DFT results

Gd4Ba3O9 in R32 | DFT-r2SCAN | effective mass of conduction electrons within the a–b plane 0.89 m₀ | me* along c 0.58 m₀